{"compound": "YCI", "system": "Lu substituting for Y in a sheet, 1 in 8", "method": "GGA-PBE", "substitution energy E_sub [eV]": 0.37}
{"compound": "GeSi2N4", "space_group": "Pm", "system": "Al substitutional on Si (AlSi) (site 1 of 4), 1/12 substitution", "method": "r²SCAN", "remark": "doubtful: it includes the strain energy of another functional's geometry", "substitution energy E_sub [eV]": 1.24}
{"compound": "AlGaP2 (aluminum gallium phosphide)", "space_group": "Cm", "method": "r²SCAN+D3(BJ)", "remark": "doubtful: it includes the strain energy of another functional's geometry", "E_f [eV/atom]": -0.38}
{"compound": "VSnO4 (vanadium tin oxide)", "space_group": "Cmmm", "method": "SevenNet-l3i5 (machine-learned potential)", "mean atomic volume [Å^3/atom]": 11.4}